Simulation summary

beta-Si3N4, scandium-for-silicon substitution | r2SCAN with HSE06 band edges (remark: a further charge may be stable; a charge may not be stable; the carriers may be the host's own; this method missed its lab check) | lowest stable charge -2 e
alpha-GaN, zinc-for-gallium substitution, charge 0, spin 1/2, about Cs symmetry, nucleus: Ga with 4 N at 1.93 to 1.96 Å, 5.0 Å from the atom with the most spin, mean of 2 alike | HSE06 | quadrupole coupling eQVzz/h of ⁶⁹Ga -4.30 MHz | field-gradient asymmetry η 0.52 | net spin on the atom (in its Voronoi cell) 0.002 electrons | net s spin on the atom (in its PAW sphere) -0.001 electrons | net p spin on the atom (in its PAW sphere) 0.003 electrons | net d spin on the atom (in its PAW sphere) 0.003 electrons
thermal ALD of Mo on Mo(110) from MoOCl4, then AlH3(N(CH3)3), doses: 10 Pa for 2 s then 100 Pa for 10 s, with 5 s purges | a mean-field microkinetic model on optB88-vdW//rev-vdW-DF2 (worse than guessing on published processes) (remark: this model missed its lab check; saturation is unsure, as dense layers rebuild the surface; no growth of Mo, with solid Al2O3 favoured; that may be false, as this functional puts deposition too far uphill; the co-reactant alone keeps depositing its own metal; a gap in growth may be false, as a full layer can jam in the model) | net Mo growth per cycle (300 °C) 0.00 atoms/nm² | net Mo growth per cycle (400 °C) 0.00 atoms/nm²
bare rutile TiO2(110), Cl atom (in Cl3Hf; bonded to Hf) of the adsorbed product of the step HfCl4 → HfCl3* + Cl*, coverage 0.87 per nm² | HSE06 ΔSCF on r2SCAN+rVV10 geometries (remark: its lab check passed, but had no case like this; the product may have lower forms) | core-level Cl 2p3/2 binding energy (from the vacuum level of the adsorbate-free surface, calibrated to one measured line) 204.38 eV
GaN (wurtzite), B content 20.8% of cation sites, 0 GPa, Ga38B10N48 quasirandom supercell, single configuration, one polar domain | r2SCAN+rVV10 | clamped-ion elastic constant C33 504 GPa
Pt (Fm-3m), interstitial F, in the lowest form on its migration path | RPBE (remark: the same calculation in PBEsol missed its lab check) | isotropic principal value of the elastic dipole (positive if it expands the crystal) 25.4 eV
C DB with three Si nearest neighbours near the interface of SiO2/4H-SiC, polar faces, 0.8 Å into the 4H-SiC from interface 2, the C face, (000-1), of 4H-SiC against SiO2, total charge +1, reaction: among the atoms of C-H + H in a bond of the channel, a step that breaks C-H and Si-H and forms C-H and C-Si | HSE06 (remark: one path at one site in one model; a more direct path may be much lower; the reactants have a lower arrangement; this method missed its lab check) | forward barrier 0.70 eV
a-GaZnO (Ga:Zn = 1:5), Ga atom (neighbours O at 1.83, 1.84 and 1.89 Å; nearest metal Zn at 2.96 Å; 1.78 Å from the defect) with the most spin in its sphere at an O vacancy (charge +1; the missing O was bonded to 1 Ga and 2 Zn; nearest metals Ga at 1.8 Å, Zn at 1.9 Å, Zn at 2.6 Å, Zn at 2.8 Å and Zn at 2.9 Å) | LAK on r2SCAN geometries (remark: a learned potential made the glass; this form is never the stable one in HSE06) | net s spin on the atom (in its PAW sphere) 0.090 electrons | net p spin on the atom (in its PAW sphere) 0.095 electrons | net d spin on the atom (in its PAW sphere) 0.007 electrons
clean W(110) surface, reaction Ru(EtCp)2 → Ru(EtCp)* + EtCp* (Ru(EtCp)2 = bis(ethylcyclopentadienyl)ruthenium) at a full inhibitor layer of pyridine (bound by pyridine → C5H4N* + ½ H2; 4.7 per nm²), less one molecule per cell,, A = 1.48 nm², P = 10 Pa | transition-state theory on rev-vdW-DF2//r2SCAN+rVV10 (remark: not checked against measurements; a spectator ligand has slipped on or left its metal; from a constrained structure, not a true saddle; the inhibitors move aside, over an unknown barrier; the true top may be higher; with estimated vibrations) | log10 of the rate constant of the reaction from the adsorbed state in s⁻¹ (250 °C) -12.9
chain-C6 adsorbed on Si-terminated Mo3Si(110), chain-C6: a chain of bare carbon atoms | rev-vdW-DF2 (remark: this method missed its lab check) | formation energy (against CH4(g) and H2(g)) 10.22 eV
SrNi2Ge (P63/mmc), r2SCAN lattice parameters and atomic positions | r2SCAN | mean Fermi velocity 6.29 ×10⁵ m/s
clean Ru(0001) surface, pentakis(dimethylamido)tantalum adsorbed on a full inhibitor layer of acetic acid (bound by AcOH → C2H3O2* + ½ H2; 7.6 per nm²), less one molecule per cell,, A = 1.57 nm², P = 10 Pa | transition-state theory on optB88-vdW//r2SCAN+rVV10 (remark: not checked against measurements; with estimated vibrations) | log10 of the equilibrium fractional coverage by the intact molecule, ignoring reactions (250 °C) -8.9